Q: What does r²SCAN+rVV10 give for a surface Ir atom (bonded to O and 9 Ir, and to Zn of the adsorbate; 1.2 Å below the adsorbate-free surface's top heavy atom; one of 3 alike) beside reacted ZnEt2 (split into C2H5Zn (on Ir) and C2H5 (on Ir)) on Ir(111), with a quarter layer of O in fcc hollows (2×2) (coverage 0.98 per nm²) (remark: other products may be lower)?
A: The interatomic distance between bonded Ir and O atoms is 2.06 Å, the shortest Ir–Ir bond length is 2.65 Å, the largest bonded Ir–Ir distance is 2.80 Å and the surface–adsorbate Ir–Zn bond length is 2.67 Å.